Calculations on Sc₃RhGaAl₂Si₂ (Amm2, orthorhombic) with r²SCAN yield a ρ × λ (worst axis) of 30.7 ×10⁻¹⁶ Ω m².

Calculations on HgFeCl14 (C2) with r²SCAN+rVV10 yield an electric field gradient V_zz at Fe of 2.37 ×10²¹ V/m² and a Fe quadrupolar asymmetry parameter η_Q of 0.25.

Calculations on Ca₂Mg₂Zn (C2/c, monoclinic) with r²SCAN yield a n(Zn 3d) per atom summed over filled states of 10 and a band center ε_3d − E_F of occupied Zn states of -7.18 eV.

Calculations on CoS₆F₂ (P-1, triclinic) with r²SCAN+rVV10 yield a mean atoms-in-molecules (AIM) basin volume for Co of 11.5 Å³, a mean atoms-in-molecules (AIM) basin volume for S of 20.3 Å³ and a mean atoms-in-molecules (AIM) basin volume for F of 14.0 Å³.

With r²SCAN+rVV10, we obtain for Y5AsTe5 (C2/m) a lightness (L*) of 56, an a* (CIELAB colour) of -1, a CIELAB yellow-blue coordinate b* of -10 and a chroma in the CIE L*a*b* colour space of 10.

Calculations on GdMgCuAs2 (P3m1) with r²SCAN yield a mean atoms-in-molecules (AIM) basin volume for Gd of 17.6 Å³, a mean atoms-in-molecules (AIM) basin volume for Mg of 6.2 Å³, a mean atoms-in-molecules (AIM) basin volume for Cu of 16.7 Å³ and a mean atoms-in-molecules (AIM) basin volume for As of 31.8 Å³.

With r²SCAN+U, we obtain for RbCuCl₂F (I4/mcm, tetragonal) a Néel point of 106 K, a MFA critical temperature T_c of 318 K, a Curie-Weiss temperature θ_CW of -312 K, a magnon bandwidth W of 166 meV, a spin-wave velocity v_sw (maximum) of 91 km/s and a minimum spin-wave velocity of 25 km/s.

Calculations on BaCaLaBiO₆ (P-1, triclinic) with r²SCAN yield an average net Bader charge per Ba atom of 1.57 e, an average net Bader charge per Ca atom of 1.62 e, an average net Bader charge per La atom of 2.12 e, an average net Bader charge per Bi atom of 2.57 e and an average net Bader charge per O atom of -1.31 e.